Relaxed structures from a DFT study of Si on Ga's site at the Ga core of the 30° Shockley partial in GaSb (F-43m)

They can include metastable forms and reference structures, such as a clean host or a free molecule. Learned potentials proposed many of the starting structures, and made any amorphous part.

The defect in the perfect supercell (Ga287Sb288Si, charge -1), relaxed in r2SCAN:
576
Lattice="22.5373 -21.2484 0 22.5373 21.2484 0 0 0 17.3492" pbc="T T T"
Sb 25.039 -15.055 -0.001
Sb 17.531 -15.049 -0.002
Ga 20.034 -14.165 -0.002
Sb 12.521 -11.509 -0.002
Sb 20.034 -11.509 -0.001
Ga 15.025 -10.624 -0.002
Ga 22.539 -10.624 -0.001
Ga 30.045 -10.623 -0.001
Sb 15.025 -7.968 -0.002
Sb 22.537 -7.969 -0.001
Sb 30 -7.974 0.022
Ga 17.529 -7.082 -0.001
Ga 25.042 -7.084 -0.001
Sb 17.53 -4.426 -0.001
Sb 25.044 -4.428 0
Sb 32.575 -4.442 -0.001
Sb 40.065 -4.426 0.004
Ga 12.52 -3.539 -0.002
Ga 20.035 -3.542 -0.001
Ga 27.55 -3.546 0.001
Sb 27.55 -0.889 0
Sb 35.046 -0.837 0.023
Ga 22.54 -0.001 -0.001
Ga 30.056 -0.003 0.001
Ga 37.559 0.004 -0.001
Sb 7.513 2.657 -0.002
Sb 30.052 2.654 -0.001
Ga 25.044 3.54 -0.002
Ga 32.555 3.541 -0.001
Ga 35.059 7.082 -0.001
Sb 12.519 9.739 0.004
Ga 21.283 -17.71 2.167
Sb 21.284 -15.053 2.167
Sb 28.799 -15.05 2.167
Ga 16.277 -14.165 2.167
Ga 23.788 -14.168 2.168
Sb 16.277 -11.509 2.167
Sb 23.789 -11.512 2.168
Sb 31.304 -11.507 2.166
Ga 11.269 -10.623 2.167
Ga 18.782 -10.624 2.167
Ga 26.294 -10.626 2.168
Ga 33.806 -10.607 2.173
Sb 11.268 -7.967 2.167
Sb 18.781 -7.968 2.167
Sb 26.275 -7.97 2.179
Sb 33.819 -7.956 2.151
Ga 13.772 -7.081 2.167
Ga 21.285 -7.084 2.168
Ga 28.772 -7.085 2.186
Ga 36.357 -7.116 2.196
Sb 6.259 -4.426 2.166
Sb 13.773 -4.425 2.167
Sb 21.287 -4.428 2.168
Sb 28.801 -4.429 2.171
Sb 36.303 -4.443 2.151
Ga 8.763 -3.54 2.167
Ga 16.277 -3.54 2.167
Ga 23.792 -3.544 2.168
Ga 31.312 -3.549 2.156
Ga 38.798 -3.548 2.173
Sb 1.25 -0.888 2.166
Sb 8.764 -0.884 2.167
Sb 16.278 -0.884 2.167
Sb 23.792 -0.887 2.167
Sb 31.304 -0.888 2.171
Sb 38.811 -0.89 2.166
Ga 3.753 -0.001 2.167
Ga 11.269 0.004 2.167
Ga 18.783 0.001 2.166
Ga 26.298 -0.003 2.168
Ga 33.799 0.025 2.187
Ga 41.314 -0.005 2.167
Sb 3.756 2.655 2.167
Sb 11.27 2.659 2.167
Sb 18.782 2.657 2.164
Sb 26.296 2.654 2.167
Sb 33.801 2.674 2.179
Sb 41.318 2.653 2.167
Ga 6.26 3.543 2.167
Ga 13.775 3.546 2.166
Ga 21.287 3.542 2.166
Ga 28.801 3.54 2.168
Ga 36.312 3.541 2.168
Sb 13.775 6.2 2.165
Sb 21.286 6.197 2.163
Sb 28.799 6.197 2.167
Sb 36.311 6.197 2.168
Ga 8.767 7.087 2.167
Ga 16.278 7.094 2.163
Ga 23.79 7.082 2.165
Ga 31.302 7.083 2.167
Sb 23.789 9.738 2.163
Sb 31.302 9.74 2.166
Sb 16.271 9.75 2.153
Ga 18.779 10.625 2.158
Ga 26.293 10.624 2.165
Sb 18.768 13.281 2.153
Sb 26.292 13.28 2.163
Ga 21.275 14.161 2.163
Ga 28.795 14.166 2.165
Sb 21.283 16.818 2.165
Ga 23.785 17.704 2.166
Sb 22.537 -18.595 4.336
Ga 25.04 -17.708 4.336
Sb 17.528 -15.053 4.336
Sb 25.042 -15.052 4.336
Ga 20.032 -14.167 4.336
Ga 27.547 -14.165 4.336
Sb 12.521 -11.509 4.336
Sb 20.033 -11.511 4.337
Sb 27.548 -11.509 4.337
Ga 15.025 -10.623 4.336
Ga 22.537 -10.626 4.337
Ga 30.053 -10.622 4.336
Sb 15.025 -7.967 4.336
Sb 22.529 -7.97 4.341
Sb 30.053 -7.967 4.34
Ga 10.015 -7.081 4.335
Ga 17.529 -7.082 4.336
Ga 25.031 -7.084 4.346
Ga 32.566 -7.092 4.326
Sb 10.017 -4.425 4.335
Sb 17.529 -4.426 4.336
Sb 25.043 -4.428 4.338
Sb 32.56 -4.432 4.332
Sb 40.065 -4.433 4.335
Ga 35.07 -3.551 4.326
Ga 5.006 -3.541 4.335
Ga 12.521 -3.539 4.335
Ga 20.034 -3.542 4.336
Ga 27.55 -3.543 4.338
Sb 5.008 -0.885 4.335
Sb 12.521 -0.883 4.335
Sb 20.035 -0.886 4.335
Sb 27.547 -0.887 4.339
Sb 35.057 -0.89 4.34
Sb 42.568 -0.89 4.336
Ga 7.511 0.002 4.336
Ga 15.026 0.003 4.335
Ga 22.54 -0.001 4.335
Ga 30.053 -0.004 4.338
Ga 37.561 -0.005 4.336
Sb 7.513 2.657 4.336
Sb 15.026 2.658 4.335
Sb 22.54 2.654 4.334
Sb 30.051 2.655 4.338
Sb 37.562 2.653 4.337
Ga 10.018 3.545 4.336
Ga 17.531 3.543 4.332
Ga 25.044 3.54 4.335
Ga 40.065 3.538 4.336
Ga 32.551 3.552 4.346
Sb 10.019 6.2 4.336
Sb 17.53 6.198 4.33
Sb 25.043 6.196 4.334
Sb 32.552 6.205 4.341
Ga 12.525 7.088 4.335
Ga 20.034 7.084 4.332
Ga 27.547 7.082 4.335
Ga 35.059 7.083 4.337
Sb 12.526 9.742 4.336
Sb 20.032 9.739 4.329
Sb 27.547 9.739 4.334
Ga 15.034 10.624 4.339
Ga 22.536 10.623 4.332
Ga 30.05 10.625 4.335
Sb 22.537 13.279 4.33
Sb 30.049 13.281 4.334
Ga 17.532 14.157 4.339
Ga 25.04 14.164 4.332
Sb 25.041 16.82 4.335
Ga 20.029 17.701 4.335
Ga 22.534 21.245 4.336
Sb 15.034 13.273 4.393
Ga 21.283 -17.71 6.505
Sb 21.285 -15.053 6.505
Sb 28.8 -15.049 6.505
Ga 16.276 -14.167 6.505
Ga 23.789 -14.166 6.505
Sb 16.276 -11.511 6.505
Sb 23.79 -11.51 6.505
Sb 31.308 -11.506 6.505
Ga 11.268 -10.623 6.505
Ga 18.78 -10.625 6.505
Ga 26.295 -10.624 6.506
Sb 11.268 -7.967 6.504
Sb 18.777 -7.969 6.507
Sb 26.297 -7.968 6.508
Sb 33.812 -7.967 6.505
Ga 13.772 -7.081 6.504
Ga 21.28 -7.084 6.509
Ga 28.806 -7.086 6.512
Ga 36.321 -7.091 6.548
Sb 6.26 -4.426 6.503
Sb 13.773 -4.425 6.504
Sb 21.286 -4.428 6.505
Sb 28.803 -4.429 6.506
Sb 36.31 -4.433 6.505
Ga 38.815 -3.552 6.509
Ga 8.764 -3.54 6.504
Ga 16.277 -3.54 6.504
Ga 23.791 -3.542 6.506
Ga 31.312 -3.549 6.503
Sb 1.251 -0.887 6.504
Sb 8.764 -0.884 6.504
Sb 16.278 -0.885 6.504
Sb 23.791 -0.886 6.506
Sb 31.305 -0.891 6.506
Sb 38.812 -0.893 6.505
Ga 3.754 0 6.504
Ga 11.269 0.003 6.504
Ga 18.783 0.001 6.503
Ga 26.296 -0.001 6.507
Ga 33.811 -0.007 6.512
Ga 41.315 -0.006 6.506
Sb 3.757 2.656 6.505
Sb 11.27 2.658 6.504
Sb 18.783 2.656 6.502
Sb 26.295 2.655 6.505
Sb 33.806 2.652 6.508
Sb 41.317 2.652 6.505
Ga 6.261 3.543 6.505
Ga 13.775 3.545 6.504
Ga 21.287 3.541 6.502
Ga 28.799 3.54 6.506
Ga 36.31 3.539 6.506
Sb 13.776 6.199 6.504
Sb 21.287 6.195 6.5
Sb 28.798 6.197 6.505
Sb 36.31 6.196 6.505
Ga 8.768 7.087 6.506
Ga 16.284 7.078 6.504
Ga 23.791 7.082 6.502
Ga 31.3 7.088 6.509
Sb 16.283 9.729 6.501
Sb 23.791 9.738 6.5
Sb 31.301 9.743 6.506
Ga 11.279 10.626 6.509
Ga 18.784 10.622 6.501
Ga 26.294 10.624 6.502
Sb 18.792 13.278 6.501
Sb 26.294 13.28 6.502
Ga 21.291 14.161 6.504
Ga 28.796 14.166 6.503
Sb 21.284 16.818 6.504
Ga 23.786 17.704 6.504
Sb 22.536 -18.595 8.673
Ga 25.04 -17.707 8.673
Sb 17.529 -15.053 8.673
Sb 25.043 -15.051 8.673
Ga 20.032 -14.167 8.673
Ga 27.547 -14.164 8.674
Sb 12.52 -11.51 8.673
Sb 20.033 -11.511 8.674
Sb 27.55 -11.509 8.674
Ga 15.024 -10.624 8.673
Ga 22.538 -10.625 8.674
Ga 30.056 -10.623 8.676
Sb 15.022 -7.968 8.674
Sb 22.538 -7.969 8.675
Sb 30.059 -7.967 8.682
Ga 10.016 -7.081 8.673
Ga 17.525 -7.082 8.674
Ga 25.044 -7.085 8.676
Ga 32.571 -7.09 8.682
Sb 10.016 -4.425 8.673
Sb 17.529 -4.426 8.674
Sb 25.044 -4.428 8.674
Sb 32.561 -4.432 8.674
Sb 40.063 -4.436 8.679
Ga 35.07 -3.555 8.682
Ga 5.007 -3.541 8.672
Ga 12.52 -3.539 8.673
Ga 20.034 -3.541 8.674
Ga 27.551 -3.545 8.675
Sb 5.007 -0.885 8.673
Sb 12.521 -0.883 8.673
Sb 20.034 -0.886 8.673
Sb 27.549 -0.888 8.675
Sb 35.06 -0.895 8.682
Sb 42.568 -0.891 8.674
Ga 7.511 0.002 8.673
Ga 15.026 0.002 8.672
Ga 22.539 0 8.674
Ga 30.054 -0.004 8.675
Ga 37.562 -0.007 8.676
Sb 7.514 2.658 8.674
Sb 15.027 2.656 8.672
Sb 22.538 2.655 8.672
Sb 30.051 2.654 8.674
Sb 37.562 2.651 8.674
Ga 10.018 3.546 8.673
Ga 17.532 3.542 8.672
Ga 25.043 3.541 8.673
Ga 32.556 3.539 8.676
Ga 40.065 3.538 8.674
Sb 10.021 6.201 8.674
Sb 17.532 6.195 8.674
Sb 25.042 6.197 8.672
Sb 32.554 6.196 8.674
Ga 12.526 7.091 8.674
Ga 20.036 7.081 8.669
Ga 27.546 7.083 8.673
Ga 35.058 7.082 8.674
Sb 12.528 9.744 8.679
Sb 20.039 9.734 8.668
Sb 27.545 9.739 8.672
Ga 15.039 10.624 8.67
Ga 22.54 10.622 8.669
Ga 30.048 10.628 8.673
Sb 15.03 13.276 8.707
Sb 22.54 13.278 8.674
Sb 30.049 13.283 8.672
Ga 17.533 14.152 8.67
Ga 25.041 14.163 8.672
Sb 25.042 16.82 8.672
Ga 20.027 17.699 8.673
Ga 22.533 21.245 8.673
Ga 21.283 -17.71 10.842
Sb 21.285 -15.053 10.842
Sb 28.801 -15.049 10.842
Ga 16.276 -14.167 10.842
Ga 23.789 -14.166 10.842
Sb 16.276 -11.511 10.842
Sb 23.792 -11.51 10.842
Sb 31.31 -11.506 10.843
Ga 11.268 -10.623 10.842
Ga 18.78 -10.625 10.842
Ga 26.297 -10.625 10.844
Sb 11.267 -7.967 10.842
Sb 18.779 -7.969 10.841
Sb 26.297 -7.969 10.845
Sb 33.856 -7.961 10.833
Ga 13.771 -7.081 10.842
Ga 21.284 -7.083 10.841
Sb 36.319 -4.477 10.833
Sb 6.26 -4.425 10.842
Sb 13.773 -4.426 10.842
Sb 21.286 -4.427 10.842
Sb 28.802 -4.429 10.844
Ga 8.763 -3.539 10.842
Ga 16.277 -3.54 10.842
Ga 23.792 -3.543 10.843
Ga 31.308 -3.546 10.842
Sb 1.249 -0.888 10.842
Sb 8.765 -0.883 10.842
Sb 16.278 -0.884 10.842
Sb 23.791 -0.887 10.842
Sb 31.305 -0.889 10.844
Sb 38.814 -0.895 10.842
Ga 3.753 0 10.842
Ga 11.268 0.005 10.842
Ga 18.783 0 10.842
Ga 26.297 -0.002 10.843
Ga 41.315 -0.007 10.843
Sb 3.756 2.656 10.842
Sb 11.271 2.66 10.842
Sb 18.783 2.654 10.841
Sb 26.295 2.654 10.842
Sb 33.807 2.652 10.844
Sb 41.317 2.651 10.842
Ga 6.26 3.544 10.842
Ga 13.776 3.546 10.84
Ga 21.287 3.542 10.841
Ga 28.8 3.54 10.842
Ga 36.311 3.537 10.843
Sb 13.778 6.199 10.84
Sb 21.286 6.197 10.841
Sb 28.798 6.197 10.841
Sb 36.31 6.194 10.842
Ga 8.769 7.088 10.844
Ga 16.281 7.095 10.84
Ga 23.79 7.083 10.841
Ga 31.301 7.085 10.841
Sb 16.278 9.745 10.844
Sb 23.789 9.738 10.841
Sb 31.301 9.741 10.841
Ga 18.78 10.625 10.83
Ga 26.292 10.624 10.841
Sb 18.775 13.276 10.843
Sb 26.295 13.28 10.84
Ga 21.274 14.158 10.839
Ga 28.797 14.167 10.841
Sb 21.286 16.816 10.84
Ga 23.786 17.703 10.84
Ga 28.806 -7.086 10.852
Ga 38.807 -3.554 10.854
Ga 33.811 -0.007 10.852
Ga 11.277 10.634 10.855
Ga 36.409 -7.153 10.953
Sb 22.536 -18.596 13.01
Ga 25.039 -17.708 13.01
Sb 17.528 -15.054 13.01
Sb 25.043 -15.052 13.01
Ga 20.032 -14.168 13.01
Ga 27.547 -14.164 13.011
Sb 12.521 -11.509 13.01
Sb 20.033 -11.511 13.01
Sb 27.552 -11.508 13.012
Ga 15.025 -10.624 13.01
Ga 22.537 -10.626 13.01
Ga 30.059 -10.622 13.011
Sb 15.024 -7.968 13.01
Sb 22.534 -7.97 13.01
Sb 30.066 -7.966 13.02
Ga 10.015 -7.081 13.011
Ga 17.528 -7.082 13.01
Ga 25.038 -7.085 13.009
Ga 32.578 -7.079 12.981
Sb 40.073 -4.477 12.997
Sb 10.016 -4.425 13.01
Sb 17.53 -4.426 13.01
Sb 25.044 -4.428 13.011
Sb 32.551 -4.425 13.015
Ga 35.062 -3.566 12.981
Ga 5.005 -3.541 13.01
Ga 12.52 -3.539 13.01
Ga 20.035 -3.541 13.011
Ga 27.551 -3.545 13.013
Sb 5.008 -0.884 13.01
Sb 12.521 -0.883 13.01
Sb 20.035 -0.886 13.011
Sb 27.549 -0.888 13.012
Sb 35.061 -0.903 13.02
Sb 42.564 -0.896 13.012
Ga 7.512 0.003 13.01
Ga 15.025 0.004 13.01
Ga 22.54 -0.001 13.011
Ga 30.055 -0.004 13.013
Ga 37.562 -0.01 13.011
Sb 37.561 2.649 13.012
Sb 7.515 2.659 13.01
Sb 15.026 2.658 13.01
Sb 22.539 2.655 13.01
Sb 30.051 2.654 13.011
Ga 17.531 3.544 13.008
Ga 25.043 3.541 13.011
Ga 32.554 3.545 13.009
Ga 40.064 3.537 13.01
Ga 10.019 3.551 13.011
Sb 10.024 6.206 13.012
Sb 17.53 6.197 13.006
Sb 25.042 6.197 13.01
Sb 32.553 6.2 13.009
Ga 12.53 7.099 13.005
Ga 20.032 7.089 13.008
Ga 27.546 7.082 13.01
Ga 35.058 7.083 13.01
Sb 12.57 9.749 12.997
Sb 20.027 9.743 13.008
Sb 27.546 9.739 13.009
Ga 22.531 10.623 13.007
Ga 30.049 10.625 13.01
Ga 15.05 10.765 12.972
Sb 22.538 13.279 13.006
Sb 30.049 13.281 13.01
Ga 17.404 14.095 12.972
Ga 25.039 14.164 13.008
Sb 25.04 16.821 13.01
Ga 20.021 17.693 13.005
Ga 22.529 21.243 13.011
Sb 14.887 13.377 13.274
Sb 16.267 9.746 15.13
Sb 18.77 13.286 15.13
Ga 21.282 -17.711 15.178
Sb 21.284 -15.054 15.179
Sb 28.801 -15.048 15.179
Ga 16.277 -14.166 15.179
Ga 23.788 -14.167 15.179
Sb 16.277 -11.51 15.179
Sb 23.79 -11.511 15.179
Sb 31.316 -11.497 15.181
Ga 11.268 -10.624 15.179
Ga 18.781 -10.624 15.179
Ga 26.294 -10.626 15.179
Sb 11.269 -7.967 15.179
Sb 18.78 -7.968 15.179
Sb 26.29 -7.97 15.176
Sb 33.808 -7.978 15.165
Ga 13.772 -7.081 15.179
Ga 21.285 -7.084 15.179
Ga 28.794 -7.089 15.184
Sb 6.259 -4.426 15.178
Sb 13.773 -4.425 15.179
Sb 21.287 -4.428 15.179
Sb 28.802 -4.431 15.181
Sb 36.319 -4.427 15.166
Ga 38.84 -3.568 15.162
Ga 8.763 -3.539 15.179
Ga 16.277 -3.54 15.179
Ga 23.792 -3.543 15.18
Ga 31.309 -3.547 15.197
Sb 1.25 -0.888 15.178
Sb 8.764 -0.884 15.179
Sb 16.278 -0.884 15.179
Sb 23.792 -0.887 15.18
Sb 31.307 -0.888 15.181
Sb 38.806 -0.904 15.18
Ga 3.753 0 15.178
Ga 11.268 0.004 15.179
Ga 18.783 0.002 15.179
Ga 26.298 -0.003 15.181
Ga 33.81 0.004 15.184
Ga 41.308 -0.009 15.179
Sb 3.756 2.656 15.179
Sb 11.27 2.659 15.179
Sb 18.782 2.658 15.178
Sb 26.296 2.654 15.179
Sb 33.805 2.659 15.175
Sb 41.316 2.65 15.179
Ga 6.261 3.544 15.178
Ga 13.774 3.549 15.178
Ga 21.286 3.543 15.178
Ga 28.8 3.54 15.179
Ga 36.311 3.54 15.179
Sb 13.777 6.202 15.175
Sb 21.285 6.198 15.176
Sb 28.799 6.197 15.179
Sb 36.31 6.197 15.179
Ga 8.768 7.094 15.18
Ga 16.279 7.097 15.17
Ga 23.789 7.083 15.178
Ga 31.302 7.084 15.179
Sb 23.788 9.739 15.176
Sb 31.302 9.74 15.178
Ga 11.301 10.608 15.162
Ga 18.769 10.633 15.178
Ga 26.291 10.624 15.178
Sb 26.291 13.28 15.178
Ga 21.272 14.158 15.17
Ga 28.795 14.166 15.179
Sb 21.281 16.816 15.175
Ga 23.782 17.704 15.178
Si 35.54 -6.539 16.516
Sb 22.535 -18.596 17.347
Ga 25.038 -17.71 17.347
Ga 27.543 -14.17 17.347
Sb 27.544 -11.516 17.347
Ga 10.016 -7.081 17.347
Ga 32.513 -7.115 17.325
Sb 10.017 -4.425 17.347
Ga 5.005 -3.542 17.347
Ga 35.074 -3.492 17.325
Sb 5.007 -0.885 17.347
Sb 12.521 -0.883 17.347
Sb 20.035 -0.886 17.347
Sb 42.568 -0.89 17.347
Ga 7.511 0.002 17.347
Ga 15.026 0.004 17.347
Sb 15.026 2.659 17.346
Sb 22.539 2.655 17.347
Sb 37.567 2.659 17.347
Ga 10.017 3.546 17.347
Ga 17.53 3.549 17.346
Ga 40.069 3.544 17.347
Sb 10.019 6.2 17.347
Sb 17.527 6.204 17.342
Sb 25.042 6.196 17.346
Sb 32.554 6.198 17.347
Ga 12.524 7.087 17.345
Ga 20.032 7.086 17.345
Ga 27.546 7.082 17.347
Sb 20.031 9.74 17.34
Sb 27.546 9.739 17.346
Ga 15.027 10.607 17.31
Ga 22.534 10.624 17.345
Ga 30.049 10.625 17.347
Sb 15.037 13.271 17.338
Sb 22.529 13.28 17.342
Sb 30.049 13.281 17.347
Ga 17.545 14.168 17.31
Ga 25.034 14.164 17.346
Sb 25.039 16.82 17.346
Ga 20.03 17.701 17.345
Ga 22.532 21.245 17.347
